- Pt3Ga2Al4 in P-3m1, trigonal: r2SCAN meta-GGA contrast of the reflectance between polarisations at 532 nm 2 points